Within DD-RSH-CAM, Ni on Ba's site in tetragonal BaTiO3 (P4mm) (remark: the perfect host is probably unstable at 0 K; this method missed its lab check on levels) is found to have a luminescence band width at 300 K for capture of an electron by the defect with charge +1 of 0.80 eV.

Within r2SCAN+rVV10, a 3-atom Sb cluster on Ta(110) (lowest form found, unreacted with the surface) (remark: this method missed its lab check) is found to have an energy per atom to break the cluster up completely into isolated adatoms on the surface of -0.01 eV, an energy cost of splitting off one atom as an isolated adatom of -0.01 eV and an E_bind per atom, free-atom reference (positive = stable) of 4.71 eV.

Within HSE06-D3//r2SCAN+rVV10, MoF₆ on H-terminated 4H-SiC(0001), all top-layer Si dangling bonds capped by H (molecular adsorption, coverage 1.02 nm⁻²) (remark: not checked against measurements; the gap nearly closes, so it's sensitive to the cell and method) is found to have an adsorption energy, defined as E(adsorbate/surface) − E(surface) − E(free adsorbate) of -0.31 eV.

the third transition state in the aqueous cleavage of the Si-O bond of Si(NH2)3-OSiH3 (a cluster model of silicon oxynitride) by water (3 further explicit waters, in pure water, associative path; at this point: H transfer) was studied in ωB97M-V/SMD//B3LYP-D4, where its Wiberg index of the scissile Si–O bond to the leaving group equals 0.65, its IAO-derived charge of the silicon center equals 1.79 e and its IAO charge q(O) of the leaving atom equals -1.02 e.